Simulation summary

Compound; Symmetry; Case; Method; Remark; Result; expt.
Fe2Pt; P-3m1; pressurized to 10 GPa; PBEsol; -; ΔV/V0 -4.196 %; -
CoNi; R-3m; -; r2SCAN; -; total magnetic moment per atom 1.28 μB/atom; Co0.5Ni0.5 (alloy, fcc, Fm-3m): saturation moment per atom = 1.173 μB (298 K)
CaReF6; R-3m; -; SevenNet-0 (machine-learned potential); -; formation energy from the elements -2.60 eV/atom; -
Tl2PbZn2S4; C2/m; -; SevenNet-l3i5 (machine-learned potential); without LO-TO splitting; highest Γ-point phonon frequency 266 cm⁻¹; -
Pd3Bi; I4/mmm; -; r2SCAN; -; "density of electronic states g(E) within roughly 0.2 eV on either side of the Fermi level 0.419 states/eV per atom; average vF 5.574 10⁵ m/s; VRH shear modulus G 27.79 GPa; Hill-averaged Young's modulus 78.18 GPa; elastic tensor component C11 160.1 GPa; elastic tensor component C12 127.9 GPa"; -
MgSbAlTe4; I-4; -; PBEsol; -; formation energy from the elements -0.29 eV/atom; -
NbVSe4; Pm; -; r2SCAN; -; total magnetic moment per atom 0.33 μB/atom; -
LiNbO3-type zinc tin trioxide; -; ε_biax = +1.5% in the (11-20) plane; PBE0; -; theoretical minimum direct band gap 3.647 eV; unstrained ZnSnO3 (R3c): band gap = 3.4 eV
Cr4MoN3; P63/mmc; -; HSE06; -; highest spin magnetic moment among all atomic sites 2.831 μ_B; -
La4Ru3Cu; Pmm2; -; PET-OMat-S (machine-learned potential); -; incompressibility 63 GPa; -
ordered Ba0.5Sr0.25Ca0.25S; P2/m; -; PET-MAD-S 1.6+D3(BJ) (machine-learned potential); -; formation energy from the elements -2.54 eV/atom; -
Rb2Ag2SnSe4; C222; -; HSE06; -; formation energy from the elements -0.72 eV/atom; -
FeSi; Pm-3m; -; PBEsol+DMFT; -; "maximum long-time d-shell magnetic moment in the paramagnetic phase 0.092 μ_B; highest instantaneous on-site magnetic moment of the d electrons 1.552 μ_B; quasiparticle mass renormalisation 1.291"; -
Ca2AuO2Cl; R-3m; -; PBEsol; -; incompressibility 65 GPa; -
AgSnGaF6; P3; -; HSE06; doubtful: it includes the strain energy of another functional's geometry; formation energy from the elements -2.21 eV/atom; -
PtRh3Al; Imm2; -; PBEsol; -; average volume per atom 13.8 Å3/atom; -
Cs2TlScCl6; P4/mmm; -; PET-OMAD-S (machine-learned potential); -; lowest optical-branch frequency at the BZ center (negative for an imaginary mode) -139.2 cm⁻¹; -
AlGaTeSSe; Pc; shear strain of +3.38% between the [100] and [010] directions; GLLB-SC; -; theoretical minimum direct band gap 3.075 eV; -
BeHg4Te5; I-4; -; r2SCAN; -; formation energy from the elements -0.24 eV/atom; -
Mo4RhPt2Ni; Amm2; -; MACE-MPA-0 (machine-learned potential); -; lowest optical-branch frequency at the BZ center (negative for an imaginary mode) 67.07 cm⁻¹; -
ZnLuAlSe4; I-4; -; r2SCAN; -; average volume per atom 27.4 Å3/atom; -
Mn3MoO6; R-3; -; r²SCAN+rVV10; -; formation energy from the elements -2.11 eV/atom; -
Ni5PbGe; P4/mmm; -; r2SCAN; -; incompressibility 166 GPa; -
MnAu2In; Pmmm; -; r2SCAN; -; "density of electronic states g(E) within roughly 0.4 eV on either side of the Fermi level 0.362 states/eV per atom; highest spin magnetic moment among all atomic sites 4.352 μ_B; orbital magnetic moment μL of the most magnetic species -0.010 μ_B"; -
Ba2ZnF6; I4/mmm; ε_biax = -3% in the (110) plane; HSE06; -; "theoretical minimum direct band gap 7.961 eV; E(ε) − E(0) 8.172 meV/atom; mean in-plane stress σ∥ (positive = tensile) -2.591 GPa"; -
IrPtAg2Al4; P4mm; -1.5% uniaxial strain parallel to [100]; PBEsol; -; "density of electronic states g(E) within roughly 0.2 eV on either side of the Fermi level 0.289 states/eV per atom; E(ε) − E(0) 1.513 meV/atom; longitudinal stress in uniaxial tension (+) or compression (−) -2.248 GPa"; -
Zr3Mo3Ge2Si; P-62m; -; r2SCAN; -; density of electronic states g(E) within roughly 0.2 eV on either side of the Fermi level 1.024 states/eV per atom; -
Rb3RuH6; Fm-3m; pressurized to 3 GPa; PBEsol; -; highest spin magnetic moment among all atomic sites 0.906 μ_B; -
HfSnPt2S8; P2/m; ε_biax = +1% in the (001) plane; rVV10; -; average volume per atom 21.3 Å3/atom; -
TiMo2Cu; P4mm; -; PET-OMat-S (machine-learned potential); without LO-TO splitting; highest Γ-point phonon frequency 271 cm⁻¹; -
YRhH6; R-3m; -; MS2; -; directionally averaged hole effective mass (harmonic mean) 0.296 m_0; -
LuAsSb; P4/nmm; -; HSE12s+SOC; -; theoretical bandgap energy 0.00 eV; -